First-principles data

When ordered VTa₀.₅Nb₀.₅Se₄ (C2/m, no. 12) is calculated with LDA, the crystal density is 7.206 g/cc, the mean nearest-neighbour distance is 2.449 Å, the cell length a is 11.08 Å, the cell length b is 6.631 Å, the c is 6.320 Å and the β (conventional cell) is 90.42 degrees. When GaSi (I4̄m2, no. 119) is calculated with PET-OMAD-S (machine-learned potential), the volume is 16.6 Å3/atom. When L21 Cu₂InLu is calculated with PBEsol, the DOS within ~0.2 eV of E_F is 0.329 states/eV per atom and the avg. Fermi velocity v_F is 7.257 10⁵ m/s. When CGe₇Si₈ (C2, no. 5) is calculated with HSE06@PBE, the theoretical smallest direct gap is 0.973 eV. When Na2ZrMoO6 (R3) is calculated with PET-OMAD-S (machine-learned potential), the G_H is 55.69 GPa, the Hill Young's modulus E_H is 143.5 GPa, the C11 is 202.8 GPa, the C12 is 73.25 GPa, the C13 is 70.31 GPa and the C33 is 182.8 GPa. When ordered In₀.₂₅Ga₀.₅Al₀.₂₅Sb (Pmm2, no. 25) (ε_biax = -2.25% in the (100) plane) is calculated with SevenNet-0 (machine-learned potential), the E_strain is 6.103 meV per atom and the avg. in-plane stress (+ = tension) is -1.374 GPa. We ran r2SCAN on wurtzite InN and found that its crystal density is 6.839 g/cc, its mean nearest-neighbour distance is 2.164 Å, its cell length a is 3.551 Å, its c is 5.729 Å and its average nearest-neighbor distance at the 4-coordinate In site is 2.166 Å. When it is measured, the density is 6.88 g/cm³ (wurtzite, 300 K) and a = 3.544 Å. We ran Stillinger-Weber (force field) on ordered Cd₀.₇₅Zn₀.₂₅Se₀.₅Te₀.₅ (Cm, no. 8) and found that its volume is 29.3 Å3/atom.